Calculated properties

r2SCAN ΔSCF on r2SCAN+rVV10 geometries predicts that a Sn atom (in C8H21N2Sn; bonded to 2 N and C, and to 2 O of the surface) of the adsorbed product of the step O-H* + Sn(tBu)(NMe2)3 → O-Sn(tBu)(NMe2)2* + HNMe2 on hydroxylated wurtzite ZnO(0001), with 5.6 bridging OH per nm² (coverage 0.92 per nm²) (remark: its lab check passed, but had no case like this; the slab has an unscreened polarization field; the slab's own field lowers the top's lines by roughly 0.2 eV against the substrate's; its calibration, in a metal, may not carry over; the product may have lower forms) has a Sn 3d5/2 binding energy (referenced to the vacuum level of the adsorbate-free surface, calibrated to one measured line) of 489.22 eV.